Calculations on a free-standing 2D crystal of GaSe (at the lattice parameters of GaTe) with HSE06@PBE yield an EA of 4.13 eV.